Simulation summary

SrCaFeSnO6 (F-43m) | LDA+U | average DOS within approximately ±0.2 eV of the Fermi level: 0.160 states/eV per atom | spin polarization P close to the Fermi level: 86.18 % | largest local magnetic moment (spin contribution): 3.725 μ_B
L12 Pt₃Al, biaxial ε∥ = -1%, (111) plane | PBEsol | average DOS within approximately ±0.2 eV of the Fermi level: 0.640 states/eV per atom | mean magnitude of the group velocity on the Fermi surface: 3.916 10⁵ m/s | strain-induced change in total energy: 4.981 meV/atom | mean in-plane stress σ∥ (positive = tensile): -5.068 GPa
monoclinic PdCrS₄ (P2/m) | rev-vdW-DF2 | average DOS within approximately ±0.2 eV of the Fermi level: 0.457 states/eV per atom | spin polarization P close to the Fermi level: 57.20 % | largest local magnetic moment (spin contribution): 2.398 μ_B
Au2In (P63/mmc) | WC | average DOS within approximately ±0.2 eV of the Fermi level: 0.270 states/eV per atom
orthorhombic NbGeO₄ (Cmmm) | r2SCAN | average DOS within approximately ±0.2 eV of the Fermi level: 0.236 states/eV per atom
cubic Pt₇Ge (Fm3̄m) | LAK | average DOS within approximately ±0.2 eV of the Fermi level: 1.046 states/eV per atom
Ir3Co4Ni (P4mm) | r2SCAN | average DOS within approximately ±0.2 eV of the Fermi level: 1.196 states/eV per atom | spin polarization P close to the Fermi level: -35.32 % | largest local magnetic moment (spin contribution): 2.060 μ_B
cubic NiO₂ (Fm3̄m) | rVV10 | average DOS within approximately ±0.2 eV of the Fermi level: 0.838 states/eV per atom | mean magnitude of the group velocity on the Fermi surface: 2.479 10⁵ m/s | energy per atom referenced to the P3̄m1 structure: 427.1 meV/atom
hexagonal NbSe (P6̄m2) | HSE06 | average DOS within approximately ±0.2 eV of the Fermi level: 0.538 states/eV per atom | mean magnitude of the group velocity on the Fermi surface: 6.443 10⁵ m/s
orthorhombic Pt₅Cd (Cmmm) | LDA | average DOS within approximately ±0.2 eV of the Fermi level: 0.973 states/eV per atom
tetragonal Mn₅ZnGa₄ (P4/mmm), biaxial ε∥ = +1.6%, (001) plane | PBEsol | average DOS within approximately ±0.2 eV of the Fermi level: 0.539 states/eV per atom | spin polarization P close to the Fermi level: -35.39 % | largest local magnetic moment (spin contribution): 2.578 μ_B | mean in-plane stress σ∥ (positive = tensile): 2.817 GPa
trigonal Re₃S₅Se (P3m1) | r2SCAN+rVV10 | average DOS within approximately ±0.2 eV of the Fermi level: 0.887 states/eV per atom
orthorhombic Co₃Pd (Pmmn) | HSE06 | average DOS within approximately ±0.2 eV of the Fermi level: 0.334 states/eV per atom | spin polarization P close to the Fermi level: -40.46 % | largest local magnetic moment (spin contribution): 2.279 μ_B
trigonal Ca₂PdAu₃In₂ (P3m1), biaxially strained by +2% in the (0001) plane, cell otherwise fixed | r2SCAN | average DOS within approximately ±0.2 eV of the Fermi level: 0.457 states/eV per atom | mean in-plane stress σ∥ (positive = tensile): 3.495 GPa
monoclinic CoV₃P₄ (Pm) | HISS | average DOS within approximately ±0.2 eV of the Fermi level: 0.336 states/eV per atom
monoclinic Ni₂Se₃ (P2₁/m) | r2SCAN | average DOS within approximately ±0.2 eV of the Fermi level: 0.689 states/eV per atom
trigonal Zr₆Ge₂N (P3̄1m), biaxial ε∥ = -2%, (112̄0) plane | r2SCAN | average DOS within approximately ±0.2 eV of the Fermi level: 0.645 states/eV per atom | strain-induced change in total energy: 7.230 meV/atom | mean in-plane stress σ∥ (positive = tensile): -3.023 GPa
monoclinic ZrPtSe₃Te (Cm), at 1.5 GPa | rev-vdW-DF2 | average DOS within approximately ±0.2 eV of the Fermi level: 0.283 states/eV per atom
URuGa5 (P4/mmm), +3.6% shear strain between [110] and [001] | PBEsol+SOC (remark: not the ground state; doubtful) | average DOS within approximately ±0.2 eV of the Fermi level: 0.932 states/eV per atom | largest local magnetic moment (spin contribution): 0.652 μ_B | maximum on-site orbital magnetic moment (absolute value): 0.592 μ_B
orthorhombic Ir₂NiCuAl₆ (Amm2), at 5 GPa | BEEF-vdW | average DOS within approximately ±0.2 eV of the Fermi level: 0.326 states/eV per atom
tetragonal ScPt₃Ge (P4mm), in the YPt₃Ge lattice | r2SCAN-L | average DOS within approximately ±0.2 eV of the Fermi level: 0.385 states/eV per atom
tetragonal La₂Cu₄GeSb₃ (P4̄m2) | HSE06 (remark: doubtful) | average DOS within approximately ±0.2 eV of the Fermi level: 0.164 states/eV per atom
UIrSb (F-43m) | PBEsol | average DOS within approximately ±0.2 eV of the Fermi level: 2.057 states/eV per atom | mean magnitude of the group velocity on the Fermi surface: 0.615 10⁵ m/s | spin polarization P close to the Fermi level: 94.51 % | GH: 40.42 GPa | isotropic Young's modulus in the Voigt–Reuss–Hill (VRH) scheme: 111.0 GPa | C11: 216.7 GPa
rhombohedral Pt₃Mn₄ (R3) | HSE06 (remark: not the ground state) | average DOS within approximately ±0.2 eV of the Fermi level: 0.397 states/eV per atom | spin polarization P close to the Fermi level: -29.08 % | largest local magnetic moment (spin contribution): 4.405 μ_B
cubic Rb₂HgF₆ (Fm3̄m), +0.8% uniaxial deformation along [001] | MS1 (remark: doubtful: the average over energy may be far from the value at the Fermi level itself, and can even change the other way) | average DOS within approximately ±0.2 eV of the Fermi level: 0.954 states/eV per atom
monoclinic ZrTa₃C₄ (C2/m), +0.8% uniaxial deformation along [100] | PBEsol | average DOS within approximately ±0.2 eV of the Fermi level: 0.295 states/eV per atom | strain-induced change in total energy: 0.990 meV/atom | uniaxial stress (tension positive): 3.621 GPa
hexagonal TiPdGe (P6̄2m) | PBEsol | average DOS within approximately ±0.2 eV of the Fermi level: 0.540 states/eV per atom
tetragonal Sr₂Pd₄As₃ (I4̄m2), at 6 GPa | mBEEF | average DOS within approximately ±0.2 eV of the Fermi level: 0.358 states/eV per atom
tetragonal La₂FeO₄ (I4/mmm) | PBEsol+SOC | average DOS within approximately ±0.2 eV of the Fermi level: 0.325 states/eV per atom | largest local magnetic moment (spin contribution): 2.568 μ_B | maximum on-site orbital magnetic moment (absolute value): 0.037 μ_B
rhombohedral Pt₂Se₃ (R3̄m) | vdW-DF3-opt1 | average DOS within approximately ±0.2 eV of the Fermi level: 0.264 states/eV per atom
YS2 (P42/mnm) | r2SCAN | average DOS within approximately ±0.2 eV of the Fermi level: 1.237 states/eV per atom
rhombohedral Rh₃Al₃Si (R3̄m) | PBEsol | average DOS within approximately ±0.2 eV of the Fermi level: 0.525 states/eV per atom | GH: 68.50 GPa | isotropic Young's modulus in the Voigt–Reuss–Hill (VRH) scheme: 182.9 GPa | C11: 306.3 GPa | C12: 146.8 GPa | C13: 112.4 GPa